When ScFe4Si2 [No. 58] is calculated with r2SCAN meta-GGA, the C44 is 85.2 GPa, the C55 is 123 GPa and the C66 is 106 GPa.

When La3FeInS7 [No. 173] is calculated with HSE06 hybrid DFT, the computed smallest valence-to-conduction band separation at the same k-point is 2.93 eV.

When Ru4Rh3Pt2 [No. 12] is calculated with r2SCAN meta-GGA, the DOS at the Fermi level is 0.94 per eV per atom.

When BaCrThN4 [No. 11] is calculated with r2SCAN meta-GGA, the E_above_hull is 6 meV per atom, the cohesion energy is 5.61 eV atom⁻¹, the calculated density is 6.65 g/cm^3 and the heat of formation with spin-orbit effects included is -1.236 eV atom⁻¹.

We ran r2SCAN meta-GGA on PdAgZn14 [No. 123] and found that its C_abs/V of a small sphere in water (400–700 nm) is 10 μm²/μm³ and its C_abs/V of a small sphere in water (700–1350 nm) is 1.9 μm²/μm³.

We ran r2SCAN+SOC on Na3Tl3MgCl8 [No. 166] and found that its valence-band spin splitting Δv is 0.00 meV, its α (VB spin splitting) is 0.00 eV Å, its CB spin splitting is 0.00 meV and its linear spin-splitting coefficient of the conduction band is 0.00 eV Å.

We ran r2SCAN meta-GGA on epsilon-Fe3Ge and found that its electric field gradient Vzz at Fe is 2.86 ×10²¹ V/m², its η of the EFG at Fe is 0.08, its electric field gradient Vzz at Ge is -0.48 ×10²¹ V/m², its η of the EFG at Ge is 0.00, its modulus of the germanium nuclear quadrupole coupling e²Qq/h is 2.29 MHz and its highest Ge NQR frequency is 0.382 MHz.

We ran r2SCAN+rVV10 on C12H9F3N2Si [No. 2] and found that its hole eff. mass (8° from [11−1]) is 0.73 m_e, its hole eff. mass (8° from [1−10]) is 4.8 m_e and its hole eff. mass (9° from [111]) is 11 m_e.

When Ag2Au3Al2 [C2/m] is calculated with r2SCAN meta-GGA, the product of resistivity and electron mean free path along the least favourable axis is 14.2 ×10⁻¹⁶ Ω m².

When BaIrH5 [Pna21] is calculated with r2SCAN meta-GGA, the effective mass of electrons is 1.10 m_e.

When MgRh2Ge [P4/mmm] is calculated with r2SCAN meta-GGA, the N_4d(EF) of Rh in states/(eV·Rh atom) is 0.56, the N_4s(EF) of Ge in states/(eV·Ge atom) is 0.057 and the N_4p(EF) of Ge in states/(eV·Ge atom) is 0.28.

We ran HSE06 hybrid DFT on Ca2Cr3O8 [No. 2] and found that its size of the largest magnetic moment inside any chromium atomic sphere is 1.72 μB.